With r2SCAN, we obtain for SrMg6Ag4 (P-6m2) an Ag 4d orbital occupancy per atom of 9.9 and a DOS-weighted average of E − E_F over occupied Ag 4d states of -5.31 eV. Calculations on monoclinic La₃Co₄Zn₂ (C2/m) with r2SCAN yield a magnetic moment of 0.00 μB per atom.